DFT results

Calculations on InGa5Bi6 in P3m1, trigonal ((0001) plane strained biaxially by -2%) with DFT-PBEsol (remark: without LO-TO splitting) yield a highest-frequency Γ mode without LO–TO splitting of 182 cm^-1.
With DFT-PBEsol, we obtain for SrInP in P3m1, trigonal (remark: without LO-TO splitting) a highest-frequency Γ mode without LO–TO splitting of 244 cm^-1.